At the DFT-LDA level, Al3PAs2 (space group I-4m2) (on the lattice of Ga3PAs2) shows a mh* (harmonic average over directions) of 0.275 m₀, an arithmetic mean of the Voigt and Reuss shear moduli of 45.03 GPa, an aggregate Young's modulus Y (VRH) of 114.1 GPa, an elastic stiffness coefficient c11 of 151.1 GPa and an elastic stiffness coefficient c12 of 33.34 GPa.
At the PBEsol+D3 level, Ga8SnGeO16 (space group P-1) (-3% biaxial strain in the (010) plane, other dimensions held) (remark: doubtful) shows a mh* (harmonic average over directions) of 2.868 m₀.
According to r²SCAN, SrCaSn2O6 (strontium calcium tin oxide) (space group Pmma, orthorhombic) (Pmma ordering, 67% unlike pairs) (remark: doubtful) has a mh* (harmonic average over directions) of 1.897 m₀.
According to r²SCAN, MgCd2ZnO4 (magnesium cadmium zinc oxide) (space group R3m, rhombohedral) has a mh* (harmonic average over directions) of 0.497 m₀.